Calculated properties

According to HSE, ordered W0.5Mo0.5O3 [R3m, rhombohedral] (+2% uniaxial strain along [0001]) has an average volume per atom of 14.1 A^3/atom. At the HSE level, Al4BP5 [R3m, rhombohedral] shows an electron band mass of 0.23 m0. At the r²SCAN level, La2GaSi2 [Immm, orthorhombic] shows an average volume per atom of 23.7 A^3/atom. According to GFN1-xTB (tight binding), Pb3MgSe4 [R-3m, rhombohedral] has a compression modulus of 81 GPa. At the HSE level, Pd5Al3 [Cmmm, orthorhombic] (remark: doubtful: it includes the strain energy of another functional's geometry) shows a ΔHf of -1.01 eV per atom. At the PET-OMat-S (machine-learned potential) level, KVF2Cl2 [P4/mmm, tetragonal] shows an average volume per atom of 21.6 A^3/atom. According to GGA-PBEsol, Mg2Sc6NO [Fm-3m] (remark: doubtful) has a resistivity ρ at 300 K of 33.4 μΩ·cm. At the r²SCAN level, CdZr [P4/nmm, tetragonal] shows a (ρλ)_ab of 11.01 10⁻¹⁶ Ω m² and a bulk resistivity × MFP, c direction of 21.57 10⁻¹⁶ Ω m². According to r²SCAN, TaN [P-62m] (+1.6% biaxial strain in the (0001) plane, other dimensions held) (remark: without LO-TO splitting) has a highest optical phonon frequency at Γ of 649 cm⁻¹. According to rVV10, ordered GaTe0.25Se0.25S0.5 [Cm, monoclinic] (+1% biaxial strain in the (100) plane) has a ΔE vs. the undeformed cell of 1.519 meV per atom and an average in-plane stress (tensile positive) of 0.917 GPa. At the GGA-PBEsol level, TiBiSe2 [P-6m2, hexagonal] shows a magnetization M of 0.09 Bohr magnetons per atom. According to GFN1-xTB (tight binding), Ga5NAs4 [I-4m2, tetragonal] (remark: without LO-TO splitting) has a highest optical phonon frequency at Γ of 354 cm⁻¹.